First-principles data

| Crystal | Space group | Case | Method | Remark | Electron-wind coefficient K, the wind's effective charge times the resistivity (negative if pushed along the electron flow) (current along the jump) [μΩ cm] |
|---|---|---|---|---|---|
| Rh | Fm$\bar{3}$m | exchange of a solute Sb atom with a neighboring Rh vacancy, hop length 2.69 Å, hop vector (0, 0.5, 0.5) in units of the lattice vectors a, b, c | r²SCAN + a wind-force scattering model | this method missed its lab check; its sign is often wrong in transition metals | 84 |
| Au | Fm$\bar{3}$m | exchange of a solute Ru atom with a neighboring Au vacancy, hop length 2.92 Å, hop vector (0, 0.5, 0.5) in units of the lattice vectors a, b, c | PBEsol + a wind-force scattering model | the same calculation in r2SCAN missed its lab check; the functionals differ widely; not relaxed in its magnetic state; may depend on the cell's size | -583 |
| Ta | Im-3m | jump of one solute Rh atom into a neighboring Ta vacancy, 2.86 Å jump with fractional vector 0.5, 0.5, 0.5 | r²SCAN + a wind-force scattering model | this method missed its lab check; its sign is often wrong in transition metals | 67 |
| Nb | Im$\bar{3}$m | exchange of a solute W atom with a neighboring Nb vacancy, hop length 2.86 Å, hop vector (0.5, 0.5, 0.5) in units of the lattice vectors a, b, c | PBEsol + a wind-force scattering model | the same calculation in r2SCAN missed its lab check; its sign is often wrong in transition metals | 100 |
| Al2 Y1 | Fd$\bar{3}$m | exchange of a host Y atom with a neighboring Y vacancy, hop length 3.4 Å, hop vector (-0.25, 0.25, 0.25) in units of the lattice vectors a, b, c | LAK + a wind-force scattering model | the same calculation in r2SCAN missed its lab check; its sign is often wrong in transition metals | -339 |
| Ru | P6$_{3}$/mmc | exchange of a solute Sb atom with a neighboring Ru vacancy, hop length 2.64 Å, hop vector (0.33, 0.67, 0.5) in units of the lattice vectors a, b, c | LAK + a wind-force scattering model | the same calculation in r2SCAN missed its lab check; its sign is often wrong in transition metals | 109 |
| Al2La | Fd-3m | jump of one host Al atom into a neighboring Al vacancy, 2.88 Å jump with fractional vector 0, 0.25, 0.25 | r²SCAN + a wind-force scattering model | this method missed its lab check; its sign is often wrong in transition metals | -125 |
| Cu2Al3 | P-3m1 | jump of one host Cu atom into a neighboring Cu vacancy, 4.1 Å jump with fractional vector 1, 1, 0 | LAK + a wind-force scattering model | the same calculation in r2SCAN missed its lab check; the jump passes through an intermediate minimum | -83 |